| compound | space group | method | remark | formation energy [eV/atom] |
|---|---|---|---|---|
| Pb$_{5}$GeO$_{8}$ | #2 | DFT-LDA | doubtful: it includes the strain energy of another functional's geometry | -1.43 |
| Cd2Pb2SSe3 | P3m1 | WC | - | -0.42 |
| HfGe$_{2}$SSe$_{5}$ | #8 | r2SCAN+D3(BJ) | - | -0.59 |
| Fe$_{3}$PtSi$_{4}$ | #146 | DFT (r2SCAN) | - | -0.31 |
| NaAgIn$_{2}$Se$_{4}$ | #39 | PET-MAD-S 1.6 (machine-learned potential) | - | -0.71 |
| CsVBr6 | F-43m | DFT (r2SCAN) | - | -1.23 |
| K$_{2}$Li$_{4}$UO$_{6}$ | #164 | GAM | - | -1.89 |
| Eu4PdCuZn2 | P-6m2 | BEEF-vdW | - | -0.34 |
| Fe$_{4}$Ni$_{5}$ | #139 | MS0 | doubtful: it includes the strain energy of another functional's geometry | -0.06 |
| Zn$_{2}$SSe | #8 | r2SCAN+D3(BJ) | doubtful: it includes the strain energy of another functional's geometry | -0.93 |
| Ti$_{3}$Pd$_{4}$ | #139 | vdW-DF-cx | - | -0.57 |
| Ca$_{2}$AuCu$_{4}$As$_{3}$ | #115 | PET-OMAD-S (machine-learned potential) | - | -0.49 |
| Co$_{4}$CuRhAl$_{2}$ | #65 | DFT (r2SCAN) | doubtful: it includes the strain energy of another functional's geometry | -0.17 |
| ZrAg$_{2}$Ga | #225 | hybrid DFT (HSE06) | doubtful: it includes the strain energy of another functional's geometry | -0.11 |
| CdHgZnTe$_{3}$ | #156 | DFT-LDA | - | -0.26 |
| GeTa$_{4}$C$_{4}$Sn | #82 | hybrid DFT (HSE06) | doubtful: it includes the strain energy of another functional's geometry | 0.40 |